Task: estimate the r²SCAN+rVV10 result for a surface Si atom (bonded to 3 Co and 2 Si, and to N of the adsorbate; level with the adsorbate-free surface's top heavy atom; one of 2 alike) beside intact adsorbed SiH2(NMe2)2 on adsorbate-free (111) surface of CoSi2 with Si/Co/Si as its top three atomic layers (coverage 0.91 per nm²) (remark: partly dissociated, with a bond stretched by over 18%).
Answer: shortest bond length Si-Co 2.27 Å, longest bond length Si-Co 2.30 Å, shortest bond length Si-Si 2.56 Å, longest bond length Si-Si 2.59 Å and bond length Si-N (to the adsorbate) 1.86 Å